Simulation summary

crystal; symmetry; system; functional; remark; result
CaPdGa2Ge; I4mm; (100)-oriented surface, 8.2 Å slab; r²SCAN+SOC; doubtful: it includes the strain energy of another functional's geometry; surface energy 0.9 J m-2
MoAl12; Im-3; Be substituting for Al, 1 in 48; r2SCAN; doubtful; energy of substitution 0.8 eV
Ca2MgRh2; P4/mbm; -; SevenNet-0 (machine-learned potential); -; "elastic constant C44 20.50 GPa; Poisson's ratio (Hill) 0.392; longitudinal wave speed cL in a polycrystal 4.209 km s⁻¹; polycrystalline transverse sound velocity 1.775 km s⁻¹; elastic Debye temperature θD 213.4 K"
Ca2NiN2; I4/mmm; Pd substituting for Ni, 1 in 6; HSE06; doubtful: a hybrid seldom loses a moment, so this one has probably kept a false state from its start; "computed widest gap in the density of states around EF 1.656 eV; computed electronic gap between occupied and empty levels 1.656 eV; total spin magnetic moment of the cell 0.000 Bohr magnetons; maximum site-projected spin moment 1.337 Bohr magnetons"
Ba3Nb2S7; I4/mmm; neutral S interstitial (S_i), periodic cell with 24 atoms; rev-vdW-DF2; -; N(E) within ~0.4 eV of EF 0.273 states/eV per atom
Sc5Ir4Pd; P4/mmm; (110)-oriented surface, 6.7 Å slab; PBEsol; -; surface energy 1.9 J m-2
TaCo4Ga3; I4/mmm; (100)-oriented surface, 8.2 Å slab; r2SCAN; -; "nearest-neighbor distance averaged over all atoms 2.468 angstrom; height difference between the highest and lowest nuclei in the film 6.436 angstrom; separation of the closest pair of atoms 2.411 angstrom"
YHf4Co5; P4/mmm; -; HSE06; -; "N(E) within ~0.2 eV of EF 0.314 states/eV per atom; degree of spin polarisation around EF 54.61 %; maximum site-projected spin moment 1.663 Bohr magnetons"
SnZnSSe; R3m; sheet, 2 layers; rSCAN; doubtful; ionization energy 5.4 eV
ZrTaC2; P4/nmm; (100) surface, 8.0 Å film; r2SCAN; -; computed band gap 0.0 eV
InGa2Al2P5; Cm; (010)-oriented surface, 5.9 Å slab; HSE06; -; "nearest-neighbor distance averaged over all atoms 2.355 angstrom; height difference between the highest and lowest nuclei in the film 4.495 angstrom; separation of the closest pair of atoms 2.314 angstrom"
SnSb2Te4; R-3m; Pt substituting for Sb, 1 in 8; rVV10; -; energy of substitution 0.5 eV
LaIrIn2; Cmcm; (001)-oriented surface, 12.2 Å slab; rev-vdW-DF2; doubtful: it includes the strain energy of another functional's geometry; surface energy 1.2 J m-2
La8Ga2Si; P-1; neutral La vacancy (VLa) (next to 1 Ga, 3 La and 2 Si), periodic cell with 33 atoms; PBEsol; -; N(E) within ~0.4 eV of EF 1.117 states/eV per atom
Ca2Mg3Au2Ga; Cm; (010) surface, 6.5 Å film; HSE06; -; work function Φ 3.3 eV
Sc5In2GaN8; Cm; P-for-N substitution (PN) (site 7 of 8), site fraction 1/32; B3PW91; -; "computed widest gap in the density of states around EF 2.464 eV; computed electronic gap between occupied and empty levels 2.464 eV"
AgCu2PS4; Pmn21; Co-for-P substitution (CoP), site fraction 1/4; r2SCAN; -; "unit-cell edge length a 7.611 angstrom; cell parameter along the b axis 6.274 angstrom; c-axis lattice parameter 6.168 angstrom; average bond length at the dopant site (4 nearest neighbors) 2.103 angstrom; per-atom volume change ΔV/V0 -0.314 %"
TiAgIn; -; (11-20)-oriented slab, approx. thickness 9 Å, Mg instead of the outermost Ag; PBEsol; -; net magnetic moment μ 0.1 μB/atom
HfZr2TiSe8; C2/m; -; HSE06+D3; -; energy of mixing ΔE_mix (reference states: Hf3TiSe8 and Zr3TiSe8, both in space group R-3m) 0.474 meV/atom
Mg2Zn4Se4STe; Cm; -; HSE06; doubtful: it includes the strain energy of another functional's geometry; energy of mixing ΔE_mix (reference states: Mg2Zn4Se5Te and Mg2Zn4S5Te, both in space group Cm) 2.759 meV/atom
NaAlSe2; C2/m; neutral Se vacancy (VSe) (4-fold site), periodic cell with 32 atoms; PBEsol; -; "computed widest gap in the density of states around EF 2.019 eV; computed electronic gap between occupied and empty levels 2.019 eV"
RhAuIn4; P4/mmm; (101)-oriented surface, 7.4 Å slab; r2SCAN; -; "nearest-neighbor distance averaged over all atoms 2.725 angstrom; height difference between the highest and lowest nuclei in the film 5.699 angstrom; separation of the closest pair of atoms 2.685 angstrom"
MnBiS2Cl; Pnma; -; PBEsol; not the ground state; maximum site-projected spin moment 4.305 Bohr magnetons
D022 TaAl3; -; Mn-for-Ta substitution (MnTa), 11.1% Mn doping; HSEsol; -; "N(E) within ~0.4 eV of EF 0.142 states/eV per atom; degree of spin polarisation around EF -7.03 %; total spin magnetic moment of the cell 2.655 Bohr magnetons; maximum site-projected spin moment 3.551 Bohr magnetons"
Ti4Co7Ge6; Im-3m; Li-for-Co substitution (LiCo) (6-fold site), site fraction 1/14; PBEsol; -; N(E) within ~0.4 eV of EF 0.820 states/eV per atom
RhPd4Zn5; P4/mmm; (101) surface, 5.9 Å film; r2SCAN; -; work function Φ 4.3 eV
In3AlSe3S; P1; -; HSE06+D3; -; "unit-cell edge length a 3.904 angstrom; cell parameter along the b axis 6.779 angstrom; c-axis lattice parameter 8.761 angstrom; ρ 4.742 g/cm3; nearest-neighbor distance averaged over all atoms 2.511 angstrom; mean separation ⟨d⟩ between aluminum and its 4 closest neighbors 2.507 angstrom"
VWTaC3; P3m1; (11-20)-oriented surface, 7.6 Å slab; r2SCAN; -; work function Φ 4.2 eV
Sc2CrC2; C2/m; (001)-oriented surface, 22.0 Å slab; HSE03; doubtful: it includes the strain energy of another functional's geometry; surface energy 2.1 J m-2
AuSnBi; P3m1; (11-20)-oriented surface, 8.4 Å slab; PBEsol; -; work function Φ 4.3 eV
BSe; -; neutral Se vacancy in a sheet, 36-atom cell; r2SCAN; -; electron affinity χ 3.9 eV
SrAg2GeS4; I222; -; mBEEF; -; conduction-band effective mass 0.27 m_e